DFT results

| Compound | Symmetry | Case | Theory | A_iso(¹³C) [MHz] | Dipolar ¹³C hyperfine coupling constant T (A∥ = a_iso + 2T) [MHz] | ∫(ρ↑ − ρ↓) dV over the atom's Voronoi cell [electrons] |
|---|---|---|---|---|---|---|
| 4H-SiC | P63mc | O on C's site next to a vacancy of Si, 4H polytype, charge 0, spin 1, on the hexagonal site of C and the quasi-cubic site of Si, about Cs symmetry, nucleus: C with 4 Si at 1.88 to 1.90 Å, 2.95 Å from the atom with the most spin, mean of 2 alike | DD-PBE0 on HSE06 geometries | 6.95 | 1.83 | 0.033 |